DFT results

Formula	Symmetry	System	Functional	Lowest optical phonon at the zone centre (negative if imaginary) [cm⁻¹]
Cs2SrF4	I4/mmm, no. 139	under 2 GPa	HSE	38.44